compound  space group  system  method  remark  result
monoclinic HfO2, space group P21/c, with Te substituted on 12.5% of the cation sublattice  -  stress-free, one quasi-random Hf28Te4O64 cell  r2SCAN+rVV10  not checked against measurements  calculated band gap (counting any defect levels) 3.4 eV
gaseous WCl(OH)  -  name: chloro(hydroxo)tungsten  B2GP-PLYP-D3(BJ)//ωB97X-D3(BJ)  a ground state's spin is unsure  electronic energy of the quintet relative to the triplet 0.26 eV
gaseous C2Cl4  -  name: tetrachloroethylene  ωB97M-V//ωB97X-D3(BJ)  -  change in the cation's energy on relaxing from the neutral's geometry -0.28 eV
monoclinic zirconium oxide  P21/c, #14  substitutional Na on the Zr site (Na(Zr))  DD-RSH-CAM  -  transition level above valence band (+1/0) 1.51 eV; transition level below conduction band (+1/0) 4.78 eV; transition level above valence band (0/-3) 2.31 eV; transition level below conduction band (0/-3) 3.98 eV
polar Pca2₁ ZrO2 containing Mg on 3.12% of cation sites together with compensating O-site vacancies on 1.56% of O sites  -  (001) film at 0% biaxial strain, one quasi-random Zr31MgO63 cell, uniform polarization reversal with oxygen crossing the cation planes, through Pbcm  r2SCAN+rVV10  not checked against measurements  switching barrier 127.2 meV per formula unit; energy of the reversed state relative to the start, with the dopants left in place 0.0 meV per formula unit; spontaneous polarization (half the charge switched along c) 65.6 μC/cm²
gas-phase reaction Mo(PhMe)2 → Mo(PhMe) + PhMe  -  -  ωB97M-V//PBE0-D3(BJ)  not checked against measurements; unsure, as CCSD(T) disagrees  reaction enthalpy at 298 K 339.7 kJ/mol
a-InGaZnO4 (cooling rate 3 K/ps)  -  O atom (neighbours Ga at 1.82 Å (which has 4 O), Zn at 1.92 Å (4 O), In at 2.10 Å (4 O); 2.59 Å from the defect) at an O vacancy holding one H (charge -1; as H on metal; the missing O was bonded to 2 In, 1 Ga and 1 Zn; nearest metals In at 1.3 Å, In at 2.1 Å, Ga at 2.3 Å, Zn at 2.7 Å and Ga at 3.4 Å)  r²SCAN  such values missed their lab check; a learned potential made the glass; metals trap two of the electrons, and in HSE06 such forms are almost never as stable as charge +1  quadrupole coupling C_Q of ¹⁷O 4.77 MHz; field-gradient asymmetry η 0.50
the reaction Ti(HI)NI3* → TiNI3* + HI* on N/Ti-terminated TiN(100)  -  -  RPBE//rev-vdW-DF2  this method puts whole depositions too far uphill  reaction energy (each species adsorbed separately) -0.03 eV
wurtzite AlN with 8.33% Zn and 8.33% Ti on the cation sublattice  -  (0001) film at -1% biaxial strain, one quasi-random Al40Zn4Ti4N48 cell, single domain  LDA  not checked against measurements  piezoelectric constant e33 1.67 C/m²; piezoelectric constant e31 -0.72 C/m²; piezoelectric constant e15 -0.37 C/m²; piezoelectric constant e31,f of a clamped film -1.32 C/m²
atomic Cl adsorbed on bare GaP(110)  -  coverage 0.80 per nm²  RPBE-D3//r2SCAN+rVV10  the same calculation in r2SCAN+rVV10 missed its lab check  adsorption energy (negative if bound) -2.37 eV; adsorption energy (against half a free Cl2 molecule) -1.07 eV
polar orthorhombic (Pca21) Hf0.5Zr0.5O2 with Co on 3.12% of the cation sites and compensating vacancies on 1.56% of the O sites  -  stress-free, one quasi-random Zr16Hf15CoO63 cell, uniform polarization reversal with the polar and spacer layers swapping roles  r2SCAN+rVV10  not checked against measurements  switching barrier 56.7 meV per formula unit; energy of the reversed state relative to the start, with the dopants left in place 18.8 meV per formula unit; spontaneous polarization (half the charge switched along c) 50.7 μC/cm²
polar orthorhombic (Pca21) ZrO2 with Al on 12.5% of the cation sites and F on 6.25% of the anion sites  -  stress-free, one quasi-random Zr28Al4O60F4 cell  r2SCAN+rVV10  the polar phase is strongly distorted; a more distorted form of the stress-free polar phase is lower  mean Born effective charge of Al 3.40 e; mean Born effective charge of Zr 5.27 e; mean Born effective charge of O -2.58 e; mean Born effective charge of F -1.50 e
SiMeCl3 adsorbed on bare anatase TiO2(101)  -  coverage 0.86 per nm², intact  HSE06-D3//r2SCAN+rVV10  not checked against measurements; at best metastable, as a reacted form is lower in r2SCAN+rVV10  adsorption energy (negative if bound) -0.95 eV
copper  Fm-3m, #225  Cu-site Sb at the energy barrier top for 1/6[11-2] shear on (111)  r²SCAN  not checked against measurements  segregation energy (on the site nearest the fault plane, negative if bound) -0.172 eV; change in the fault energy per 1% of sites (estimated for a dilute random solution) -9.9 mJ/m²
reaction Ti(N(CH3)2)* → Ti(CH3NCH2)* + H* on Al-terminated Al3Ti(110)  -  -  r2SCAN+rVV10//rev-vdW-DF2  the same calculation in rev-vdW-DF2 missed its lab check; the program warned about an electronic state; the barrier may be too low, as DFT didn't follow the whole path  activation barrier from the adsorbed reactant 0.81 eV
α-Al2O3  R-3c  interstitial Cu, in the lowest form on its migration path  PBEsol  not checked against measurements  lowest principal value of the elastic dipole (positive if it expands the crystal) (charge +1, Fermi level at the valence band top) 10.7 eV; middle principal value of the elastic dipole (positive if it expands the crystal) (charge +1, Fermi level at the valence band top) 10.7 eV; highest principal value of the elastic dipole (positive if it expands the crystal) (charge +1, Fermi level at the valence band top) 26.3 eV